DFT results

Formula; Case; Functional; Remark; Result
a-InGaZnO4 cooled at a rate of 270 × 10¹² K/s; "O atom (bonded to 1 In and 2 Ga; 2.24 Å from the defect) at an O vacancy (charge 0; the missing O was bonded to 1 In, 2 Ga and 1 Zn; nearest metals In at 1.2 Å, Ga at 1.7 Å, Ga at 2.3 Å, Zn at 2.6 Å and In at 3.6 Å)"; r²SCAN; "not checked against measurements; a learned potential made the glass; with the core hole its sign may differ"; "initial-state chemical shift of the O 1s binding energy from its mean in the defect-free film 0.33 eV; initial-state ΔBE(O 1s) vs. the same atom without the defect 0.43 eV"
amorphous Al2O3 surface bearing 7.2 OH groups per nm²; "reaction C6H6N* + H2O → aniline + OH* at a full inhibitor layer of aniline (bound by aniline + OH* → C6H6N* + H2O; 4.5 per nm²), 1.11 nm² periodic slab, gas held at 10 Pa"; transition-state theory on rev-vdW-DF2//r²SCAN+rVV10; "r2SCAN+rVV10 missed its lab check on layers' densities and losses; a higher saddle may lie on the way; one patch of a glass that a learned potential made; the slab has a lower form"; "Arrhenius activation energy of the reaction from the adsorbed state at 250 °C 1.13 eV; log10(k/s⁻¹) from the adsorbed state at 250 °C 2.2; log k_b (base 10, backward reaction, s⁻¹) at 250 °C 4.4; log10 of the reactive sticking coefficient at 250 °C -7.4"
β-Si3N4(0001), surface coverage 6.0 NH2 nm⁻² and 6.0 NH nm⁻²; "reaction N-H* + N-Hf(NEtMe)3* → (N)2Hf(NEtMe)2* + HNEtMe (later ligand exchange; following N-H* + Hf(NEtMe)4 → N-Hf(NEtMe)3* + HNEtMe; the grafted Hf is bonded to one NH and one NH2 of the surface), A = 1.50 nm² per surface cell"; rev-vdW-DF2//r²SCAN+rVV10; r2SCAN+rVV10 missed its lab check on barriers; "energy barrier 0.63 eV; energy barrier of the reverse surface reaction, from adsorbed products 0.62 eV"
InP (F-43m) with Te on 3.12% of the P sites (6.1×10²⁰ cm⁻³); periodic array of neutral dopants, at the undoped r2SCAN+rVV10 lattice, no spin-orbit coupling; HSE06 on r²SCAN geometries; not checked against measurements; "doped-to-undoped band velocity ratio at the Fermi surface, corrected for supercell band folding 1.01; band-unfolding weight on the Fermi surface 99 %; Te character of the band at the Fermi surface 1.9 %; projection of the pristine host band onto the atom the dopant replaces, at the Fermi surface 1.3 %"
an adlayer of atomic Si on Mo(321); 1.11 nm² cell; rev-vdW-DF2; -; "ΔE_f per adsorbate at 13.5 nm^-2 vs. SiH4(g) and H2(g), mean -1.09 eV; ΔE_f per adsorbate at 16.2 nm^-2 vs. SiH4(g) and H2(g), mean -0.95 eV"
gaseous Mo(dmae)2; name: bis(2-dimethylaminoethoxo)molybdenum; ωB97M-V//ωB97X-D3(BJ); a ground state's spin is unsure; ground-state multiplicity 5
gas-phase dissociative electron attachment e⁻ + ZnMeBr → ZnMe + Br⁻; -; ωB97M-V//ωB97X-D3(BJ); not checked against measurements; thermochemical threshold E_th(0 K) 0.84 eV
gas-phase reaction NiHCl⁻ → NiH + Cl⁻; -; ωB97M-V//ωB97X-D3(BJ); not checked against measurements; reaction energy for dissociation at 0 K 2.32 eV
Ge vacancy near the interface of pseudomorphic Si0.75Ge0.25 on Si(001); 4.9 Å into the Si0.75Ge0.25 from interface 1, at a site bonded to 1 Ge + 3 Si, Fermi level at the VBM of Si0.75Ge0.25, against Ge; HSE06; "one site in one model; not checked against measurements"; "defect formation energy in charge state +2 4.10 eV; defect formation energy in charge state +1 3.88 eV; defect formation energy in charge state 0 3.72 eV; defect formation energy in charge state -1 4.23 eV; defect formation energy in charge state -2 4.95 eV"
gas-phase dissociative electron attachment e⁻ + Ge(tBu)Cl3 → GeCl3⁻ + tBu; -; r²SCAN-D4//ωB97X-D3(BJ); not checked against measurements; thermochemical threshold E_th(0 K) -0.95 eV
the gas-phase reaction SiHMe3 → SiMe2 + CH4; -; r²SCAN-D4//PBE0-D3(BJ); the same calculation in ωB97M-V missed its lab check; enthalpy of activation at 298 K (one step) 299.0 kJ mol⁻¹
wurtzite-structure Al0.75Sc0.25N containing 8.33 at.% magnesium and 8.33 at.% zirconium relative to total cations; cell and ions relaxed to zero stress, single Al28Sc12Zr4Mg4N48 SQS cell; LDA; -; longitudinal wave velocity along the c axis at constant electric displacement 8.05 km s⁻¹